Calculations on Co2CuAl3 in P4/mmm, no. 123 with BEEF-vdW yield a DOS within ~0.2 eV of E_F of 0.441 states/eV per atom.
Calculations on HfSi (hafnium monosilicide) in Fm-3m, no. 225 with hybrid DFT (HSE06) yield a DOS within ~0.2 eV of E_F of 0.192 states/eV per atom and a mean Fermi speed of 5.826 10⁵ m/s.
Calculations on Ba2LuWO6 in P4/mmm, no. 123 (+1% uniaxial strain along [100]) with DFT (r2SCAN) yield a DOS within ~0.2 eV of E_F of 0.233 states/eV per atom, an energy relative to the unstrained structure of 0.801 meV atom⁻¹ and a uniaxial normal stress (compression negative) of 2.138 GPa.
Calculations on LaRuSn in P4/nmm, no. 129 with hybrid DFT (HSE06) yield a DOS within ~0.2 eV of E_F of 0.816 states/eV per atom, a G_VRH of 34.00 GPa, an isotropic Young's modulus in the Voigt–Reuss–Hill (VRH) scheme of 88.16 GPa, an elastic constant C11 of 148.8 GPa, an elastic constant C12 of 66.49 GPa and an elastic constant C13 of 35.14 GPa.